First-principles data

Task: estimate the HSE06 on r2SCAN geometries result for a Zn atom (bonded to 4 O; 3.49 Å from the defect) at an O vacancy with one H 2.3 Å away (charge +1; as H on metal; the missing O was bonded to 1 In, 1 Ga and 1 Zn; the metals nearest to the vacant site are In at 2.1 Å, Zn at 2.4 Å, Ga at 3.3 Å, In at 3.5 Å and Zn at 3.7 Å) in low-density a-InGaZnO4 (ρ = 5.24 g/cm³) (remark: such values missed their lab check; a learned potential made the glass; includes a lasting rearrangement of the glass).
Answer: QCC C_Q for Zn-67 24.3 MHz

Task: estimate the r2SCAN with semicore states result for a Zn atom (bonded to 4 O at 1.87 to 2.11 Å) in In-Zn-O in the amorphous phase (In:Zn at. ratio 2:1) (defect-free, quenched sample 6) (remark: such values missed their lab check; a learned potential made the glass; the sign means little, as η is near 1).
Answer: QCC C_Q for Zn-67 -27.0 MHz

Task: estimate the LAK on r2SCAN geometries result for a Zn atom (bonded to 5 O at 1.94 to 2.22 Å) in In-Zn-O in the amorphous phase (In:Zn at. ratio 1:1) (defect-free, quenched sample 7) (remark: such values missed their lab check; a learned potential made the glass; the sign means little, as η is near 1).
Answer: QCC C_Q for Zn-67 30.8 MHz

Q: What does HSE06 on r2SCAN geometries give for a Zn atom (bonded to 3 O; 2.81 Å from the defect) at an O vacancy holding two H (charge 0; as two H on metals; the missing O was bonded to 1 Ga and 3 Zn; nearest metals Zn at 1.6 Å, Ga at 2.0 Å, Zn at 2.2 Å, Zn at 2.3 Å and Ga at 3.3 Å) in Ga-Zn-O in the amorphous phase (Ga:Zn at. ratio 1:5) (remark: such values missed their lab check; a learned potential made the glass)?
A: The QCC C_Q for Zn-67 is 59.1 MHz.

Task: estimate the LAK on r2SCAN geometries result for a Zn atom (bonded to 4 O; 2.77 Å from the defect) at interstitial H (charge -1; as a hydroxyl; nearest metals Zn at 2.5 Å, Zn at 2.6 Å, Zn at 2.6 Å, In at 2.7 Å and In at 2.7 Å) in In-Zn-O in the amorphous phase (In:Zn at. ratio 1:2) (remark: such values missed their lab check; a learned potential made the glass; it may ionize in a larger cell; metals trap two of the electrons, and in HSE06 such forms are almost never as stable as charge +1; includes a lasting rearrangement of the glass).
Answer: QCC C_Q for Zn-67 16.8 MHz

Task: estimate the r2SCAN meta-GGA result for a Zn atom (neighbours O at 1.94, 1.95 and 2.13 Å; H at 1.64 Å; nearest metal Ga at 2.99 Å; 1.64 Å from the defect) at interstitial H (charge -1; as H on metal; nearest metals Zn at 1.6 Å, Zn at 1.6 Å, Ga at 2.7 Å, Ga at 3.0 Å and Ga at 3.4 Å) in Ga-Zn-O in the amorphous phase (Ga:Zn at. ratio 1:1) (remark: such values missed their lab check; a learned potential made the glass; usually not the lowest form at this charge; includes a lasting rearrangement of the glass).
Answer: QCC C_Q for Zn-67 18.6 MHz and electric-field-gradient (EFG) asymmetry η 0.69

Q: What does LAK on r2SCAN geometries give for a Zn atom (bonded to 6 O at 2.08 to 2.46 Å) in amorphous In-Ga-Zn oxide (In:Ga:Zn = 1:3:6) (defect-free, quenched sample 6) (remark: such values missed their lab check; a learned potential made the glass)?
A: The QCC C_Q for Zn-67 is -14.8 MHz.

Q: What does HSE06 on r2SCAN geometries give for a Zn atom (bonded to 4 O; 3.37 Å from the defect) at an O vacancy holding one H (charge +1; as H on metal; the missing O was bonded to 2 Ga and 2 Zn; nearest metals Zn at 1.9 Å, Ga at 1.9 Å, Zn at 2.4 Å, Ga at 2.4 Å and Zn at 3.4 Å) in Ga-Zn-O in the amorphous phase (Ga:Zn at. ratio 2:1) (remark: such values missed their lab check; a learned potential made the glass)?
A: The QCC C_Q for Zn-67 is 17.3 MHz.

Task: estimate the r2SCAN meta-GGA result for a Zn atom (bonded to 5 O; to 4 O without the defect; 2.50 Å from the defect) at interstitial H (charge -1; as a hydroxyl; nearest metals Zn at 2.5 Å, In at 2.7 Å, In at 2.8 Å, In at 3.0 Å and Zn at 3.1 Å) in amorphous In-Ga-Zn oxide (In:Ga:Zn = 2:1:2) (remark: such values missed their lab check; a learned potential made the glass; metals trap two of the electrons, and in HSE06 such forms are almost never as stable as charge +1; includes a lasting rearrangement of the glass).
Answer: QCC C_Q for Zn-67 -17.2 MHz and electric-field-gradient (EFG) asymmetry η 0.42

Q: What does r2SCAN meta-GGA give for a Zn atom (bonded to 4 O; 2.79 Å from the defect) at interstitial H (charge +1; as a hydroxyl; nearest metals Zn at 2.2 Å, Zn at 2.5 Å, In at 2.7 Å, In at 2.8 Å and Zn at 2.8 Å) in In-Zn-O in the amorphous phase (In:Zn at. ratio 1:3) (remark: such values missed their lab check; a learned potential made the glass)?
A: The QCC C_Q for Zn-67 is -16.1 MHz and the electric-field-gradient (EFG) asymmetry η is 0.84.

Task: estimate the r2SCAN with semicore states result for a Zn atom (bonded to 4 O at 1.91 to 2.15 Å) in amorphous indium gallium zinc oxide with an atomic ratio of In:Ga:Zn = 3:2:1 (defect-free, quenched sample 3) (remark: such values missed their lab check; a learned potential made the glass).
Answer: QCC C_Q for Zn-67 30.5 MHz

Q: What does HSE06 on r2SCAN geometries give for a Zn atom (bonded to 4 O; 3.89 Å from the defect) at an O vacancy (charge 0; the missing O was bonded to 4 Zn; nearest metals Zn at 1.6 Å, Zn at 1.7 Å, Zn at 1.8 Å, Zn at 2.0 Å and Zn at 3.4 Å) in In-Zn-O in the amorphous phase (In:Zn at. ratio 1:5) (remark: such values missed their lab check; a learned potential made the glass)?
A: The QCC C_Q for Zn-67 is 16.3 MHz.